Computed values

amorphous In-Zn oxide (In:Zn = 1:5), Zn atom (bonded to 4 O and 1 H; to 4 O without the defect; 2.05 Å from the defect) at interstitial H (charge -1; as H on metal; nearest metals Zn at 1.6 Å, Zn at 1.9 Å, Zn at 2.1 Å, Zn at 3.0 Å and Zn at 3.1 Å) / LAK on r²SCAN geometries (remark: such values missed their lab check; a learned potential made the glass; usually not the lowest form at this charge) / QCC C_Q for Zn-67: -13.6 MHz
amorphous gallium zinc oxide with an atomic Ga:Zn ratio of 1:5, Zn atom (neighbours O at 1.80, 1.84 and 2.06 Å; nearest metal Ga at 2.75 Å; 2.06 Å from the defect) at an O vacancy (charge +2; the missing O was bonded to 1 Ga and 3 Zn; nearest metals Ga at 2.0 Å, Zn at 2.1 Å, Zn at 2.6 Å, Zn at 2.7 Å and Ga at 3.2 Å) / r2SCAN meta-GGA (remark: such values missed their lab check; a learned potential made the glass; the sign means little, as η is near 1) / QCC C_Q for Zn-67: 51.4 MHz / asymmetry parameter of the nuclear quadrupole interaction: 0.94
amorphous gallium zinc oxide with an atomic Ga:Zn ratio of 1:1, Zn atom (bonded to 4 O; 3.36 Å from the defect) at interstitial H (charge +1; as a hydroxyl; nearest metals Ga at 2.4 Å, Zn at 2.6 Å, Ga at 3.2 Å, Zn at 3.4 Å and Zn at 3.6 Å) / LAK on r²SCAN geometries (remark: such values missed their lab check; a learned potential made the glass; includes a lasting rearrangement of the glass) / QCC C_Q for Zn-67: 20.7 MHz
amorphous Ga-Zn oxide (Ga:Zn = 2:1), Zn atom (bonded to 4 O; 3.82 Å from the defect) at interstitial H (charge -1; as H on metal; nearest metals Ga at 1.5 Å, Ga at 3.3 Å, Zn at 3.3 Å, Ga at 3.3 Å and Ga at 3.4 Å) / HSE06 on r²SCAN geometries (remark: such values missed their lab check; a learned potential made the glass; usually not the lowest form at this charge; includes a lasting rearrangement of the glass; the sign means little, as η is near 1) / QCC C_Q for Zn-67: 9.6 MHz
amorphous mixed oxide of indium, gallium and zinc in the atomic proportions 1:2:1, Zn atom (bonded to 4 O; 2.55 Å from the defect) at interstitial H (charge +1; as a hydroxyl; nearest metals Ga at 2.4 Å, Zn at 2.6 Å, Ga at 2.7 Å, Ga at 3.3 Å and In at 3.4 Å) / LAK on r²SCAN geometries (remark: such values missed their lab check; a learned potential made the glass) / QCC C_Q for Zn-67: -10.3 MHz
amorphous gallium zinc oxide with an atomic Ga:Zn ratio of 1:2, Zn atom (bonded to 4 O; 3.63 Å from the defect) at interstitial H (charge -1; as H on metal; nearest metals Zn at 1.7 Å, Zn at 1.8 Å, Zn at 1.9 Å, Zn at 2.6 Å and Zn at 3.3 Å) / HSE06 on r²SCAN geometries (remark: such values missed their lab check; a learned potential made the glass; usually not the lowest form at this charge; the sign means little, as η is near 1) / QCC C_Q for Zn-67: -20.3 MHz
amorphous mixed oxide of indium, gallium and zinc in the atomic proportions 1:3:6, Zn atom (neighbours O at 1.86 and 1.86 Å; H at 1.58 Å; nearest metal Zn at 2.99 Å; 1.58 Å from the defect) at an O vacancy holding one H (charge +1; as H on metal; the missing O was bonded to 1 Ga and 3 Zn; nearest metals Zn at 1.7 Å, Zn at 2.1 Å, Ga at 2.7 Å, Zn at 2.7 Å and Ga at 3.5 Å) / HSE06 on r²SCAN geometries (remark: such values missed their lab check; a learned potential made the glass) / QCC C_Q for Zn-67: 59.3 MHz / asymmetry parameter of the nuclear quadrupole interaction: 0.16
amorphous In-Zn oxide (In:Zn = 1:2), Zn atom (bonded to 5 O; 3.53 Å from the defect) at an O vacancy (charge 0; the missing O was bonded to 3 In and 2 Zn; nearest metals Zn at 1.6 Å, In at 1.9 Å, In at 2.4 Å, Zn at 2.4 Å and In at 2.7 Å) / HSE06 on r²SCAN geometries (remark: such values missed their lab check; a learned potential made the glass; includes a lasting rearrangement of the glass) / QCC C_Q for Zn-67: -7.9 MHz
amorphous gallium zinc oxide with an atomic Ga:Zn ratio of 5:1, Zn atom (bonded to 4 O at 1.96 to 2.07 Å), defect-free quenched configuration #8 / LAK on r²SCAN geometries (remark: such values missed their lab check; a learned potential made the glass; the sign means little, as η is near 1) / QCC C_Q for Zn-67: 18.0 MHz
amorphous indium zinc oxide with an atomic In:Zn ratio of 1:1, Zn atom (bonded to 3 O; to 4 O without the defect; 2.40 Å from the defect) at an O vacancy holding one H (charge +1; as H on metal; the missing O was bonded to 1 In and 2 Zn; nearest metals Zn at 1.8 Å, In at 2.1 Å, Zn at 2.4 Å, Zn at 3.4 Å and Zn at 3.5 Å) / r2SCAN meta-GGA (remark: such values missed their lab check; a learned potential made the glass; the structure isn't a minimum in HSE06) / QCC C_Q for Zn-67: 47.2 MHz / asymmetry parameter of the nuclear quadrupole interaction: 0.38
amorphous In-Ga-Zn oxide (In:Ga:Zn = 1:1:4), Zn atom (bonded to 4 O at 1.91 to 2.14 Å), defect-free, quenched sample 6 / LAK on r²SCAN geometries (remark: such values missed their lab check; a learned potential made the glass) / QCC C_Q for Zn-67: -22.0 MHz
amorphous mixed oxide of indium, gallium and zinc in the atomic proportions 5:1:6, Zn atom (neighbours O at 1.97, 1.99 and 2.05 Å; H at 1.64 Å; nearest metal Zn at 2.83 Å; 1.64 Å from the defect) at interstitial H (charge -1; as H on metal; nearest metals Zn at 1.6 Å, In at 2.0 Å, In at 3.3 Å, In at 3.3 Å and Zn at 3.4 Å) / r2SCAN meta-GGA (remark: such values missed their lab check; a learned potential made the glass; usually not the lowest form at this charge) / QCC C_Q for Zn-67: -15.8 MHz / asymmetry parameter of the nuclear quadrupole interaction: 0.85
a-InGaZnO4 (low density, 5.24 g/cc), Zn atom (bonded to 4 O; 3.84 Å from the defect) at an O vacancy (charge +2; the missing O was bonded to 1 In, 1 Ga and 1 Zn; nearest metals Ga at 2.4 Å, In at 2.5 Å, Zn at 2.6 Å, Ga at 2.8 Å and Zn at 3.3 Å) / HSE06 on r²SCAN geometries (remark: such values missed their lab check; a learned potential made the glass) / QCC C_Q for Zn-67: -26.6 MHz
amorphous indium zinc oxide with an atomic In:Zn ratio of 1:3, Zn atom (bonded to 5 O at 2.01 to 2.31 Å), defect-free quenched configuration #7 / r²SCAN with semicore states (remark: such values missed their lab check; a learned potential made the glass) / QCC C_Q for Zn-67: 11.7 MHz
amorphous In-Ga-Zn oxide (In:Ga:Zn = 2:1:2), Zn atom (bonded to 5 O; to 4 O without the defect; 2.52 Å from the defect) at interstitial H (charge +1; as a hydroxyl; nearest metals Zn at 2.4 Å, Zn at 2.5 Å, Zn at 2.5 Å, In at 2.6 Å and In at 3.0 Å) / r2SCAN meta-GGA (remark: such values missed their lab check; a learned potential made the glass; includes a lasting rearrangement of the glass) / QCC C_Q for Zn-67: -12.5 MHz / asymmetry parameter of the nuclear quadrupole interaction: 0.30
amorphous mixed oxide of indium, gallium and zinc in the atomic proportions 5:1:3, Zn atom (bonded to 4 O; 3.35 Å from the defect) at interstitial H (charge -1; as H on metal; nearest metals In at 1.8 Å, In at 1.9 Å, Zn at 2.8 Å, Ga at 2.9 Å and Zn at 3.2 Å) / HSE06 on r²SCAN geometries (remark: such values missed their lab check; a learned potential made the glass; usually not the lowest form at this charge) / QCC C_Q for Zn-67: -30.0 MHz